* SiO2/Si(110) stack, O vacancy (charge 0; 0.2 Å into the amorphous SiO2 from the interface; nearest its centre are Si at 1.3 Å, Si at 1.4 Å and O at 2.2 Å) in a stack: PBEsol on HSE06 geometries (remark: atoms' shifts narrowly missed their lab check; one small model of the interface) defect-induced initial-state Si 2p binding-energy shift for one atom 3.1 Å from the defect center (higher-valued of 2 site types at that distance) 0.14 eV, defect-induced O 1s BE shift in the initial-state approximation (one atom, 3.3 Å from the defect center) 0.05 eV, defect-induced Si 2p BE shift in the initial-state approximation (one atom, 3.4 Å from the defect center) 0.29 eV, defect-induced O 1s BE shift in the initial-state approximation (one atom, 3.4 Å from the defect center) 0.05 eV, defect-induced Si 2p BE shift in the initial-state approximation (one atom, 3.5 Å from the defect center) 0.06 eV, defect-induced Si 2p BE shift in the initial-state approximation (one atom, 3.6 Å from the defect center) -0.06 eV